Simulation summary

Calculations on Ni₆ZnAl₅ (Cmmm, #65) with r²SCAN (remark: metallic, and in good metals electrons carry most of the heat) yield a Pugh's ratio B/G of 2.32, a longitudinal wave velocity of 6.50 km s⁻¹, a transverse acoustic velocity of 3.40 km s⁻¹, an average speed of sound of 3.80 km s⁻¹, a Debye temperature (ΘD) of 499 K and a minimum phonon thermal conductivity of 1.4 W/m·K.
Calculations on BiMg2RhO6 (R3) with r²SCAN yield a Pugh's ratio B/G of 1.93, a longitudinal wave velocity of 6.35 km s⁻¹, a transverse acoustic velocity of 3.51 km s⁻¹, an average speed of sound of 3.92 km s⁻¹, a Debye temperature (ΘD) of 520 K and a minimum phonon thermal conductivity of 1.5 W/m·K.
With r²SCAN, we obtain for Hf₃Co₂Cu₃ (P6̄2m, #189) (remark: metallic, and in good metals electrons carry most of the heat) a Pugh's ratio B/G of 2.31, a longitudinal wave velocity of 4.42 km s⁻¹, a transverse acoustic velocity of 2.32 km s⁻¹, an average speed of sound of 2.59 km s⁻¹, a Debye temperature (ΘD) of 311 K and a minimum phonon thermal conductivity of 0.82 W/m·K.
With r²SCAN, we obtain for SrCa₂F₇ (C2/m, #12) a Pugh's ratio B/G of 2.59, a longitudinal wave velocity of 5.63 km s⁻¹, a transverse acoustic velocity of 2.85 km s⁻¹, an average speed of sound of 3.19 km s⁻¹, a Debye temperature (ΘD) of 388 K and a minimum phonon thermal conductivity of 1.1 W/m·K.
Calculations on Zr3Zn3Ga (Imm2) with r²SCAN (remark: metallic, and in good metals electrons carry most of the heat) yield a Pugh's ratio B/G of 1.64, a longitudinal wave velocity of 5.41 km s⁻¹, a transverse acoustic velocity of 3.14 km s⁻¹, an average speed of sound of 3.48 km s⁻¹, a Debye temperature (ΘD) of 395 K and a minimum phonon thermal conductivity of 0.94 W/m·K.
With r²SCAN, we obtain for Y₄Rh₃Zn (P4/mmm, #123) (remark: metallic, and in good metals electrons carry most of the heat) a Pugh's ratio B/G of 3.04, a longitudinal wave velocity of 4.42 km s⁻¹, a transverse acoustic velocity of 2.12 km s⁻¹, an average speed of sound of 2.38 km s⁻¹, a Debye temperature (ΘD) of 259 K and a minimum phonon thermal conductivity of 0.64 W/m·K.
With r²SCAN, we obtain for LaRuIrSi₂ (I4̄m2, #119) (remark: metallic, and in good metals electrons carry most of the heat) a Pugh's ratio B/G of 1.47, a longitudinal wave velocity of 5.43 km s⁻¹, a transverse acoustic velocity of 3.25 km s⁻¹, an average speed of sound of 3.59 km s⁻¹, a Debye temperature (ΘD) of 410 K and a minimum phonon thermal conductivity of 0.97 W/m·K.
Calculations on Ba₃Rh(CN)₃ (P6₃/m, #176) with r²SCAN yield a Pugh's ratio B/G of 2.40, a longitudinal wave velocity of 4.23 km s⁻¹, a transverse acoustic velocity of 2.19 km s⁻¹, an average speed of sound of 2.45 km s⁻¹, a Debye temperature (ΘD) of 262 K and a minimum phonon thermal conductivity of 0.62 W/m·K.
Calculations on Hf₅Co₄Zn (P4/mmm, #123) with r²SCAN (remark: metallic, and in good metals electrons carry most of the heat) yield a Pugh's ratio B/G of 1.86, a longitudinal wave velocity of 4.51 km s⁻¹, a transverse acoustic velocity of 2.53 km s⁻¹, an average speed of sound of 2.81 km s⁻¹, a Debye temperature (ΘD) of 330 K and a minimum phonon thermal conductivity of 0.83 W/m·K.
As measured, MnSi (P213) has a Debye temperature of 660 K (B20, from elastic constants). Calculations on FeSi-type MnSi with r²SCAN (remark: metallic, and in good metals electrons carry most of the heat) yield a Pugh's ratio B/G of 1.78, a longitudinal wave velocity of 7.54 km s⁻¹, a transverse acoustic velocity of 4.27 km s⁻¹, an average speed of sound of 4.75 km s⁻¹, a Debye temperature (ΘD) of 620 K and a minimum phonon thermal conductivity of 1.7 W/m·K.
Calculations on MgCo₂F₆ (R3, #146) with r²SCAN+U yield a Pugh's ratio B/G of 2.19, a longitudinal wave velocity of 5.39 km s⁻¹, a transverse acoustic velocity of 2.87 km s⁻¹, an average speed of sound of 3.21 km s⁻¹, a Debye temperature (ΘD) of 415 K and a minimum phonon thermal conductivity of 1.2 W/m·K.
Calculations on CaAl2SiO4(OH)4 (I41/a) with r²SCAN yield a Pugh's ratio B/G of 1.59, a longitudinal wave velocity of 7.97 km s⁻¹, a transverse acoustic velocity of 4.66 km s⁻¹, an average speed of sound of 5.17 km s⁻¹, a Debye temperature (ΘD) of 744 K and a minimum phonon thermal conductivity of 2.2 W/m·K.
Calculations on MnIr₂Al₃ (P4/mmm, #123) with r²SCAN (remark: metallic, and in good metals electrons carry most of the heat) yield a Pugh's ratio B/G of 1.55, a longitudinal wave velocity of 5.44 km s⁻¹, a transverse acoustic velocity of 3.20 km s⁻¹, an average speed of sound of 3.55 km s⁻¹, a Debye temperature (ΘD) of 443 K and a minimum phonon thermal conductivity of 1.2 W/m·K.
Calculations on BaSc₂O₄ (Cmcm, #63) with r²SCAN yield a Pugh's ratio B/G of 1.98, a longitudinal wave velocity of 6.86 km s⁻¹, a transverse acoustic velocity of 3.77 km s⁻¹, an average speed of sound of 4.20 km s⁻¹, a Debye temperature (ΘD) of 526 K and a minimum phonon thermal conductivity of 1.4 W/m·K.
With r²SCAN+rVV10, we obtain for Sr₂ZnBiSb (Cmc2₁, #36) a Pugh's ratio B/G of 1.72, a longitudinal wave velocity of 3.27 km s⁻¹, a transverse acoustic velocity of 1.87 km s⁻¹, an average speed of sound of 2.08 km s⁻¹, a Debye temperature (ΘD) of 194 K and a minimum phonon thermal conductivity of 0.38 W/m·K.
Calculations on RbInF4·2H2O (C2/c) with r²SCAN yield a Pugh's ratio B/G of 2.45, a longitudinal wave velocity of 3.27 km s⁻¹, a transverse acoustic velocity of 1.68 km s⁻¹, an average speed of sound of 1.88 km s⁻¹, a Debye temperature (ΘD) of 241 K and a minimum phonon thermal conductivity of 0.68 W/m·K.
Calculations on V₃Mn₅ (Cmmm, #65) with r²SCAN (remark: metallic, and in good metals electrons carry most of the heat) yield a Pugh's ratio B/G of 1.15, a longitudinal wave velocity of 5.60 km s⁻¹, a transverse acoustic velocity of 3.55 km s⁻¹, an average speed of sound of 3.91 km s⁻¹, a Debye temperature (ΘD) of 484 K and a minimum phonon thermal conductivity of 1.2 W/m·K.
Calculations on Sr₃Pd₇Sn₂ (R3̄m, #166) with r²SCAN (remark: metallic, and in good metals electrons carry most of the heat) yield a Pugh's ratio B/G of 2.69, a longitudinal wave velocity of 3.97 km s⁻¹, a transverse acoustic velocity of 1.98 km s⁻¹, an average speed of sound of 2.22 km s⁻¹, a Debye temperature (ΘD) of 240 K and a minimum phonon thermal conductivity of 0.58 W/m·K.
Calculations on ZrNiPt₂ (P4/mmm, #123) with r²SCAN (remark: metallic, and in good metals electrons carry most of the heat) yield a Pugh's ratio B/G of 2.19, a longitudinal wave velocity of 4.93 km s⁻¹, a transverse acoustic velocity of 2.63 km s⁻¹, an average speed of sound of 2.94 km s⁻¹, a Debye temperature (ΘD) of 353 K and a minimum phonon thermal conductivity of 0.92 W/m·K.
With r²SCAN, we obtain for YAl (Cmcm, #63) (remark: metallic, and in good metals electrons carry most of the heat) a Pugh's ratio B/G of 1.74, a longitudinal wave velocity of 5.48 km s⁻¹, a transverse acoustic velocity of 3.13 km s⁻¹, an average speed of sound of 3.47 km s⁻¹, a Debye temperature (ΘD) of 351 K and a minimum phonon thermal conductivity of 0.75 W/m·K.
Calculations on Y₃RuIn₃Ge₂ (P6̄2m, #189) with r²SCAN (remark: metallic, and in good metals electrons carry most of the heat) yield a Pugh's ratio B/G of 1.59, a longitudinal wave velocity of 4.76 km s⁻¹, a transverse acoustic velocity of 2.78 km s⁻¹, an average speed of sound of 3.09 km s⁻¹, a Debye temperature (ΘD) of 327 K and a minimum phonon thermal conductivity of 0.73 W/m·K.
With r²SCAN, we obtain for La₆Mg₂₃Te (Fm3̄m, #225) (remark: metallic, and in good metals electrons carry most of the heat) a Pugh's ratio B/G of 1.64, a longitudinal wave velocity of 4.78 km s⁻¹, a transverse acoustic velocity of 2.77 km s⁻¹, an average speed of sound of 3.07 km s⁻¹, a Debye temperature (ΘD) of 307 K and a minimum phonon thermal conductivity of 0.65 W/m·K.
With r²SCAN, we obtain for La₂Co₂Ga (Immm, #71) (remark: metallic, and in good metals electrons carry most of the heat) a Pugh's ratio B/G of 3.93, a longitudinal wave velocity of 3.20 km s⁻¹, a transverse acoustic velocity of 1.40 km s⁻¹, an average speed of sound of 1.58 km s⁻¹, a Debye temperature (ΘD) of 170 K and a minimum phonon thermal conductivity of 0.44 W/m·K.
Calculations on SrLaPt2Ge4 (Amm2) with r²SCAN (remark: metallic, and in good metals electrons carry most of the heat) yield a Pugh's ratio B/G of 2.38, a longitudinal wave velocity of 4.06 km s⁻¹, a transverse acoustic velocity of 2.11 km s⁻¹, an average speed of sound of 2.36 km s⁻¹, a Debye temperature (ΘD) of 253 K and a minimum phonon thermal conductivity of 0.60 W/m·K.
With r²SCAN, we obtain for Sr₂IrPdIn₄ (Amm2, #38) (remark: metallic, and in good metals electrons carry most of the heat) a Pugh's ratio B/G of 1.99, a longitudinal wave velocity of 3.45 km s⁻¹, a transverse acoustic velocity of 1.89 km s⁻¹, an average speed of sound of 2.11 km s⁻¹, a Debye temperature (ΘD) of 216 K and a minimum phonon thermal conductivity of 0.48 W/m·K.
With r²SCAN, we obtain for monoclinic CsHSO₄ a Pugh's ratio B/G of 2.59, a longitudinal wave velocity of 2.92 km s⁻¹, a transverse acoustic velocity of 1.48 km s⁻¹, an average speed of sound of 1.65 km s⁻¹, a Debye temperature (ΘD) of 193 K and a minimum phonon thermal conductivity of 0.50 W/m·K.
Calculations on VWRh₂ (P4/mmm, #123) with r²SCAN (remark: metallic, and in good metals electrons carry most of the heat) yield a Pugh's ratio B/G of 2.24, a longitudinal wave velocity of 5.91 km s⁻¹, a transverse acoustic velocity of 3.13 km s⁻¹, an average speed of sound of 3.50 km s⁻¹, a Debye temperature (ΘD) of 432 K and a minimum phonon thermal conductivity of 1.2 W/m·K.
Calculations on ordered Ba₀.₅Ca₀.₅GaAl (P3̄m1, #164) with r²SCAN (remark: metallic, and in good metals electrons carry most of the heat) yield a Pugh's ratio B/G of 1.38, a longitudinal wave velocity of 4.69 km s⁻¹, a transverse acoustic velocity of 2.85 km s⁻¹, an average speed of sound of 3.14 km s⁻¹, a Debye temperature (ΘD) of 314 K and a minimum phonon thermal conductivity of 0.65 W/m·K.
With r²SCAN, we obtain for AuInAl (P4/nmm, #129) (remark: metallic, and in good metals electrons carry most of the heat) a Pugh's ratio B/G of 2.77, a longitudinal wave velocity of 3.93 km s⁻¹, a transverse acoustic velocity of 1.94 km s⁻¹, an average speed of sound of 2.18 km s⁻¹, a Debye temperature (ΘD) of 236 K and a minimum phonon thermal conductivity of 0.58 W/m·K.
With r²SCAN, we obtain for Ti₆C₂O (P4₂/mnm, #136) (remark: metallic, and in good metals electrons carry most of the heat) a Pugh's ratio B/G of 1.62, a longitudinal wave velocity of 8.68 km s⁻¹, a transverse acoustic velocity of 5.05 km s⁻¹, an average speed of sound of 5.60 km s⁻¹, a Debye temperature (ΘD) of 713 K and a minimum phonon thermal conductivity of 1.9 W/m·K.
With r²SCAN, we obtain for HfMnCo₂Ir₂Al₂ (P4̄m2, #115) (remark: metallic, and in good metals electrons carry most of the heat) a Pugh's ratio B/G of 2.01, a longitudinal wave velocity of 5.29 km s⁻¹, a transverse acoustic velocity of 2.89 km s⁻¹, an average speed of sound of 3.23 km s⁻¹, a Debye temperature (ΘD) of 401 K and a minimum phonon thermal conductivity of 1.1 W/m·K.
With r²SCAN, we obtain for Mg2NbN3 (Cmc21) a Pugh's ratio B/G of 2.39, a longitudinal wave velocity of 7.09 km s⁻¹, a transverse acoustic velocity of 3.67 km s⁻¹, an average speed of sound of 4.11 km s⁻¹, a Debye temperature (ΘD) of 519 K and a minimum phonon thermal conductivity of 1.4 W/m·K.